First-principles data

bare Rh(111), surface Rh atom (bonded to 9 Rh, and to Cl and Mo of the adsorbate; 0.1 Å above the adsorbate-free surface's top heavy atom; one of 2 alike) beside the adsorbed product of the step MoOCl4 → MoOCl3* + Cl*, coverage 1.01 per nm² by r²SCAN on r²SCAN+rVV10 geometries (remark: the product may have lower forms) => net Bader charge of the rhodium atom in the ground state 0.04 e, Bader charge on core-ionised Rh, counting the hole's positive charge -0.08 e, initial-state Rh 3d5/2 CLS range over like atoms (max − min) 0.14 eV
an extra Rh atom in amorphous GeSe2, charge +3, mean over cells' lowest sites by r2SCAN meta-GGA (remark: a learned potential made the glass; the guest binds to a flaw of the glass in some cells) => net Bader charge of Rh 0.10 e, net spin magnetization 0.0 Bohr magnetons
Rh_i in amorphous MgAl2O4, 0 charge state, average over supercells by r2SCAN meta-GGA (remark: a learned potential made the glass) => Bader charge on the rhodium (Rh) atom at the migration transition state -0.25 e, total magnetization at the diffusion saddle point 1 Bohr magnetons, d_NN(Rh) at the migration transition state 2.02 Å, strain energy of the glass at the transition state of migration 3.75 eV
CHf [Fm-3m], Rh_C center by r2SCAN meta-GGA => Rh Bader charge -1.51 e, Rh magnetic moment 0 Bohr magnetons, relaxation volume ΔV_rel 14.7 Å³, minimum Rh-Hf distance 2.49 Å
NbSi2 [P6222], Rh_Si center by r2SCAN meta-GGA => Rh Bader charge -0.89 e, Rh magnetic moment 0 Bohr magnetons, relaxation volume ΔV_rel 4.0 Å³, minimum Rh-Si distance 2.51 Å, minimum Rh-Nb distance 2.69 Å
an extra Rh atom in amorphous GeSe, charge +2, mean over cells' lowest sites by r2SCAN meta-GGA (remark: a learned potential made the glass) => net Bader charge of Rh -0.17 e, net spin magnetization 1 Bohr magnetons
an extra Rh atom in amorphous Si2N2O, charge -1, mean over cells' lowest sites by r2SCAN meta-GGA (remark: a learned potential made the glass) => net Bader charge of Rh -0.66 e, net spin magnetization 0.0 Bohr magnetons
interstitial Rh atom in densified a-SiO2, +1 charge state, average over supercells by r2SCAN meta-GGA (remark: the glass is a bond-switching model) => Bader charge on the rhodium (Rh) atom at the migration transition state 0.71 e, total magnetization at the diffusion saddle point 2 Bohr magnetons, d_NN(Rh) at the migration transition state 2.19 Å, strain energy of the glass at the transition state of migration 0.66 eV
an extra Rh atom in amorphous Nb2O5, charge -1, mean over cells' lowest sites by r2SCAN meta-GGA (remark: a learned potential made the glass) => net Bader charge of Rh 0.22 e, net spin magnetization 0.0 Bohr magnetons